Computed values

4H-SiC, Cl–Be defect pair (Cl_C–Be_Si), 4H polytype, charge -1, on the Si site with 4 C at 1.88 to 1.89 Å and the C site with 4 Si at 1.88 to 1.90 Å, atom: Cl with 3 Si at 2.20 to 2.64 Å and 1 Be at 2.22 Å, part of the defect | HSE06 ΔSCF on r2SCAN geometries (remark: such values missed their lab check, which had only other elements) | Cl 2p binding energy minus that of chlorine substituting for carbon in charge state +3 -2.32 eV
monoclinic ZrO2 (space group P2_1/c, No. 14), Sc–Cl defect pair (Sc_Zr–Cl_O), charge 0, on the O site with 3 Zr at 2.05 to 2.16 Å, atom: Cl with 1 Sc at 2.39 Å, 4 Zr at 2.43 to 3.30 Å and 8 O at 2.67 to 3.00 Å, part of the defect | PBEsol ΔSCF on r2SCAN geometries (remark: such values missed their lab check, which had only other elements) | Cl 2p binding energy minus that of chlorine substituting for oxygen in charge state +1 -0.33 eV